DFT results

When a Ga atom (neighbours O at 1.81, 1.83 and 1.90 Å; H at 1.59 Å; nearest metal Ga at 3.07 Å; 1.59 Å from the defect) at interstitial H (charge -1; as H on metal; nearest metals Ga at 1.6 Å, In at 2.2 Å, Ga at 3.0 Å, Zn at 3.0 Å and Ga at 3.3 Å) in amorphous multicomponent oxide with In, Ga and Zn cations in a mole ratio of 2:3:1 is calculated with HSE06 ΔSCF on r2SCAN geometries (remark: not checked against measurements; a learned potential made the glass; usually not the lowest form at this charge; includes a lasting rearrangement of the glass; without the cell's charged background, about 0.2 eV higher per unit of positive charge), the Ga 2p core-level binding energy shift relative to the Ga average in the defect-free film is -0.33 eV.

When a Ga atom (with a share of the trapped electrons; neighbours O at 1.83, 1.88 and 1.89 Å; nearest metal In at 2.57 Å; 2.67 Å from the defect) at an O vacancy holding one H (charge -1; as H on metal; the missing O was bonded to 2 Ga and 1 Zn; nearest metals Zn at 1.9 Å, Ga at 2.0 Å, Ga at 2.7 Å, Ga at 3.2 Å and In at 3.4 Å) in amorphous multicomponent oxide with In, Ga and Zn cations in a mole ratio of 1:3:2 is calculated with r2SCAN ΔSCF (remark: not checked against measurements; a learned potential made the glass; metals trap two of the electrons, and in HSE06 such forms are almost never as stable as charge +1; without the cell's charged background, about 0.2 eV higher per unit of positive charge), the Ga 2p core-level binding energy shift relative to the Ga average in the defect-free film is -0.73 eV.

We ran LAK ΔSCF on r2SCAN geometries on a Ga atom (neighbours O at 1.88, 1.90 and 1.90 Å; H at 1.53 Å; nearest metal Ga at 3.20 Å; 1.53 Å from the defect) at an O vacancy holding one H (charge -1; as H on metal; the missing O was bonded to 1 In, 1 Ga and 1 Zn; nearest metals In at 1.9 Å, Ga at 2.1 Å, Zn at 2.1 Å, Ga at 2.8 Å and Ga at 3.2 Å) in amorphous InGaZnO4 (remark: not checked against measurements; a learned potential made the glass; it may ionize in a larger cell; metals trap two of the electrons, and in HSE06 such forms are almost never as stable as charge +1; without the cell's charged background, about 0.2 eV higher per unit of positive charge) and found that its Ga 2p core-level binding energy shift relative to the Ga average in the defect-free film is -0.01 eV.

We ran HSE06 ΔSCF on r2SCAN geometries on a nearest-neighbor C_{O}–C_{O} pair in beta-gallium sesquioxide (C2/m) (charge +2, on the O site with 3 Ga at 1.84 to 1.94 Å, atom: Ga with 3 O at 1.80 to 1.85 Å and 1 C at 2.01 Å, 2.0 Å from the defect) (remark: such values missed their lab check, which had only other elements) and found that its Ga 2p binding energy shift with respect to the corresponding site in the pristine bulk is 1.05 eV and its ΔEB(Ga 2p) relative to the perfect-crystal Ga site average is 1.09 eV.

When B on Ga's site next to interstitial N in wurtzite GaN (P63mc) (charge -1, atom: Ga with 5 N at 1.99 to 2.20 Å, 2.0 Å from the defect) is calculated with HSE06 ΔSCF on r2SCAN geometries (remark: such values missed their lab check, which had only other elements), the binding-energy shift of the Ga 2p photoemission peak from its position in the defect-free material is -0.76 eV.

We ran r2SCAN ΔSCF on a nearest-neighbor V_{As}–B_{Ga} pair in GaAs (gallium monoarsenide) (charge +1, atom: Ga with 3 As at 2.50 to 2.62 Å and 1 Ga at 2.90 Å, 2.0 Å from the defect) (remark: such values missed their lab check, which had only other elements; one k-point can split like atoms by about 0.3 eV) and found that its binding-energy shift of the Ga 2p photoemission peak from its position in the defect-free material is -0.02 eV, its Ga 2p initial-state CLS vs. defect-free bulk is 0.10 eV and its screening contribution to the Ga 2p binding-energy shift with respect to the pristine crystal is -0.12 eV.

When a Ga atom (with a share of the trapped electrons; neighbours O at 1.91, 1.94 and 2.02 Å; nearest metal In at 2.91 Å; 1.58 Å from the defect) at an O vacancy (charge 0; the missing O was bonded to 2 In and 1 Ga; nearest metals Ga at 1.6 Å, In at 2.2 Å, In at 2.6 Å, Ga at 3.0 Å and In at 3.6 Å) in amorphous oxide of In and Ga in the atomic ratio 3:1 is calculated with LAK ΔSCF on r2SCAN geometries (remark: not checked against measurements; a learned potential made the glass), the Ga 2p core-level binding energy shift relative to the Ga average in the defect-free film is -0.36 eV.

When a Ga atom (neighbours O at 1.82, 1.82, 1.85 and 1.90 Å; nearest metal Zn at 2.70 Å; 3.07 Å from the defect) at interstitial H (charge +1; as a hydroxyl; nearest metals Zn at 2.4 Å, Zn at 2.5 Å, Zn at 2.7 Å, Ga at 3.1 Å and Ga at 3.1 Å) in amorphous multicomponent oxide with In, Ga and Zn cations in a mole ratio of 1:2:1 is calculated with HSE06 ΔSCF on r2SCAN geometries (remark: not checked against measurements; a learned potential made the glass; without the cell's charged background, about 0.2 eV higher per unit of positive charge), the Ga 2p core-level binding energy shift relative to the Ga average in the defect-free film is -0.15 eV.

We ran LAK ΔSCF on r2SCAN geometries on a Ga atom (with a share of the trapped electrons; neighbours O at 1.91, 1.98, 2.00 and 2.13 Å; nearest metal Ga at 2.67 Å; 1.66 Å from the defect) at an O vacancy (charge 0; the missing O was bonded to 1 In and 2 Ga; nearest metals Ga at 1.3 Å, Ga at 1.7 Å, In at 2.5 Å, Ga at 3.1 Å and Ga at 3.4 Å) in amorphous multicomponent oxide with In, Ga and Zn cations in a mole ratio of 1:4:1 (remark: not checked against measurements; a learned potential made the glass) and found that its Ga 2p core-level binding energy shift relative to the Ga average in the defect-free film is -0.23 eV.

When a Ga atom (with a share of the trapped electrons; neighbours O at 1.87, 1.87 and 1.98 Å; nearest metal In at 2.71 Å; 2.09 Å from the defect) at an O vacancy holding one H (charge -1; as H on metal; the missing O was bonded to 1 Ga and 2 Zn; nearest metals Zn at 2.0 Å, Zn at 2.0 Å, Ga at 2.1 Å, In at 2.6 Å and Ga at 3.3 Å) in amorphous multicomponent oxide with In, Ga and Zn cations in a mole ratio of 5:1:3 is calculated with LAK ΔSCF on r2SCAN geometries (remark: not checked against measurements; a learned potential made the glass; metals trap two of the electrons, and in HSE06 such forms are almost never as stable as charge +1; without the cell's charged background, about 0.2 eV higher per unit of positive charge), the Ga 2p core-level binding energy shift relative to the Ga average in the defect-free film is -0.16 eV.

When a Ga atom (neighbours O at 1.81, 1.87, 1.93 and 1.98 Å; H at 1.83 Å; nearest metal In at 3.01 Å; 1.83 Å from the defect) at an O vacancy holding one H (charge +1; as H on metal; the missing O was bonded to 1 In, 1 Ga and 2 Zn; nearest metals Ga at 1.8 Å, Zn at 2.0 Å, In at 2.1 Å, Zn at 2.7 Å and Zn at 3.0 Å) in amorphous multicomponent oxide with In, Ga and Zn cations in a mole ratio of 5:1:6 is calculated with HSE06 ΔSCF on r2SCAN geometries (remark: not checked against measurements; a learned potential made the glass; without the cell's charged background, about 0.2 eV higher per unit of positive charge), the Ga 2p core-level binding energy shift relative to the Ga average in the defect-free film is 0.23 eV.

We ran HSE06 ΔSCF on r2SCAN geometries on a Ga atom (with a share of the trapped electrons; neighbours O at 1.87, 1.92 and 1.92 Å; nearest metal Zn at 2.56 Å; 1.68 Å from the defect) at an O vacancy (charge 0; the missing O was bonded to 1 In, 1 Ga and 2 Zn; nearest metals Ga at 1.7 Å, Zn at 1.7 Å, Zn at 1.9 Å, In at 2.8 Å and Ga at 3.5 Å) in amorphous multicomponent oxide with In, Ga and Zn cations in a mole ratio of 1:3:6 (remark: not checked against measurements; a learned potential made the glass) and found that its Ga 2p core-level binding energy shift relative to the Ga average in the defect-free film is -0.38 eV.

When a nearest-neighbor H_{i}–V_{As} pair in CuAu-type As2GaIn (In and Ga in alternate (001) planes (the real alloy is mostly random), charge 0, atom: Ga with 1 H at 1.57 Å and 3 As at 2.46 Å, 1.6 Å from the defect) is calculated with HSE06 ΔSCF on r2SCAN geometries (remark: such values missed their lab check, which had only other elements; one k-point can split like atoms by about 0.3 eV), the binding-energy shift of the Ga 2p photoemission peak from its position in the defect-free material is -0.41 eV.

When a Ga atom (with a share of the trapped electrons; neighbours O at 1.84, 1.92 and 2.02 Å; nearest metal In at 2.64 Å; 3.41 Å from the defect) at interstitial H (charge -1; as a hydroxyl; nearest metals Ga at 2.7 Å, In at 2.7 Å, In at 2.8 Å, In at 2.9 Å and In at 3.1 Å) in amorphous multicomponent oxide with In, Ga and Zn cations in a mole ratio of 2:2:1 is calculated with r2SCAN ΔSCF (remark: not checked against measurements; a learned potential made the glass; metals trap two of the electrons, and in HSE06 such forms are almost never as stable as charge +1; without the cell's charged background, about 0.2 eV higher per unit of positive charge), the Ga 2p core-level binding energy shift relative to the Ga average in the defect-free film is -0.59 eV.

When a Ga atom (bonded to 3 O at 1.79 to 1.85 Å and 1 F at 1.90 Å; bonded to the added F; 2.7 Å into the amorphous InGaZnO4 from the interface) at an O vacancy with added F (charge +1; 1.3 Å into the amorphous InGaZnO4 from the interface) in a stack of non-crystalline SiO2 layer over a non-crystalline InGaZnO4 underlayer is calculated with r2SCAN ΔSCF on HSE06 geometries (remark: atoms' shifts narrowly missed their lab check; one small model of the interface; includes a wider rearrangement of the stack), the Ga 2p binding energy shift relative to the average inside the defect-free amorphous InGaZnO4 is 0.52 eV.

When a Ga atom (neighbours O at 1.85, 1.92, 1.92 and 1.95 Å; H at 1.90 Å; nearest metal In at 2.99 Å; 1.9 Å from the defect) at interstitial H (charge -1; as H on metal; nearest metals Ga at 1.9 Å, In at 2.0 Å, Zn at 2.5 Å, In at 3.0 Å and In at 3.1 Å) in amorphous multicomponent oxide with In, Ga and Zn cations in a mole ratio of 2:1:1 is calculated with r2SCAN ΔSCF (remark: not checked against measurements; a learned potential made the glass; usually not the lowest form at this charge; without the cell's charged background, about 0.2 eV higher per unit of positive charge), the Ga 2p core-level binding energy shift relative to the Ga average in the defect-free film is 0.07 eV.

We ran HSE06 ΔSCF on r2SCAN geometries on Cl on P's site in zinc-blende GaP (F-43m) (charge +2, atom: Ga with 3 P at 2.31 Å and 1 Cl at 2.68 Å, 2.7 Å from the defect) (remark: such values missed their lab check, which had only other elements) and found that its binding-energy shift of the Ga 2p photoemission peak from its position in the defect-free material is 1.22 eV.

We ran r2SCAN ΔSCF on HSE06 geometries on a Ga atom (bonded to 4 O at 1.81 to 1.90 Å; 0.5 Å into the amorphous InGa3Zn2O8 from the interface) in a stack of non-crystalline Al2O3 layer over a non-crystalline InGa3Zn2O8 underlayer (remark: atoms' shifts narrowly missed their lab check; one small model of the interface) and found that its core-level shift (CLS) of Ga 2p from its mean binding energy at interior sites of the amorphous InGa3Zn2O8 is 0.12 eV.